First-principles data

| formula | system | theory | remark | spin splitting of the valence band edge (minority minus majority) [eV] |
|---|---|---|---|---|
| hexagonal WSe2 (2H, P63/mmc) with 12.5% Re occupancy of the W site (2.0×10²¹ Re atoms/cm³) | bulk, neutral dopants in a periodic supercell, pristine r2SCAN+rVV10 lattice constants, C2v site symmetry, SOC neglected | HSE06 on r2SCAN+rVV10 geometries | not checked against measurements; another form is close in energy, and other methods may prefer it; unreliable, as the coarse k-mesh may polarize the carriers falsely; its carriers are neither clearly free nor bound | 0.053 |